## K2MnV2O7(001) [P-421m]
r²SCAN+U results
ionisation energy: 3.52 eV

## beta-tungsten carbide(100)
PBEsol results
surface formation energy: 1.12 J m-2
measured: WC (P-6m2): mean surface energy = 2.8 J/m²

## AuBr [P42/ncm]
r²SCAN results
modulus of elasticity in shear: 5 GPa
tensile modulus: 14 GPa

## CuNb3O8 [P-1], temperature: 300
HSE06 results
κ_L along the highest-κ_L direction (BTE, HSE06, 300 K): 9.22 W/(m·K)
direction-averaged LTC in the isotopically pure limit at room temperature (phonon BTE at the HSE06 level): 6.57 W/(m·K)
four-phonon scattering fraction for heat-carrying phonons at room temperature (BTE, HSE06): 9.0 %
thermal-conductivity-weighted median phonon mean free path at room temperature from HSE06 BTE calculations: 16.0 nm
a-axis lattice thermal conductivity at room temperature (BTE, HSE06): 7.74 W/(m·K)
κ_lat along the b axis at room temperature from the phonon Boltzmann equation in HSE06: 8.70 W/(m·K)